LDA predicts that lutetium tantalate in Cmc2₁ has a formation energy of -3.52 eV/atom.

r²SCAN gives CuAg in P4/mmm a formation energy of 0.13 eV/atom.

r2SCAN-L gives PtTa₃ in Pm3̄n a formation energy of -0.38 eV/atom.

r2SCAN+SOC predicts that Au₃P₂ in P4̄m2 has a formation energy of 0.27 eV/atom.

PBEsol predicts that strontium hexafluorosilicate in R3̄ has a formation energy of -3.54 eV/atom.

optB88-vdW predicts that Sr2TlInBr5Cl in P1 (remark: doubtful: it includes the strain energy of another functional's geometry) has a formation energy of -1.89 eV/atom.

SOGGA predicts that Sn₃Ge₁₁ in R3m (remark: doubtful: it includes the strain energy of another functional's geometry) has a formation energy of 0.05 eV/atom.

PBEsol+D3 gives SnKSb in P3m1 a formation energy of -0.32 eV/atom.

HSE06 predicts that RhRuZr₂ in Fm3̄m (remark: doubtful: it includes the strain energy of another functional's geometry) has a formation energy of -0.88 eV/atom.

HSE06 predicts that TiCrSi₂C₄ in P3m1 has a formation energy of 0.02 eV/atom.

MACE-MPA-0 (machine-learned potential) predicts that CuScO₂ in P4̄2₁m has a formation energy of -2.23 eV/atom.

PBEsol predicts that In₂GaZnAu₄Eu₂ in C222 has a formation energy of -0.55 eV/atom.

MS0 predicts that Al₂Ga₅P₃Sb₄ in R3m (remark: doubtful: it includes the strain energy of another functional's geometry) has a formation energy of -0.26 eV/atom.

r²SCAN predicts that ordered In₀.₈Ga₀.₂P₀.₈Sb₀.₂ in R3m has a formation energy of -0.30 eV/atom.

r²SCAN gives Hf2PdAg3 in P4mm a formation energy of -0.24 eV/atom.

vdW-DF-cx gives Ni₃RhLu₂ in R3̄m a formation energy of -0.60 eV/atom.

MACE-MPA-0 (machine-learned potential) predicts that Sn₁₁C in P3m1 has a formation energy of 0.28 eV/atom.

SevenNet-l3i5+D3(BJ) (machine-learned potential) predicts that Hf3TeSe2H3I3 in Cm has a formation energy of -1.07 eV/atom.

PBEsol+SOC gives Al₂HfSi in I4̄m2 a formation energy of -0.42 eV/atom.

SevenNet-l3i5 (machine-learned potential) gives PdAu₅ in R32 a formation energy of -0.04 eV/atom.

r²SCAN gives Pt₄Zr₃As₄ in I4̄2m a formation energy of -0.94 eV/atom.

r2SCAN+SOC gives Ga₂Ir₂La in I4/mmm a formation energy of -0.80 eV/atom.

HSE06 predicts that TiWAlC in P-3m1 has a formation energy of -0.46 eV/atom.

AM05 gives Sn₂CuNiCo in P3m1 a formation energy of -0.14 eV/atom.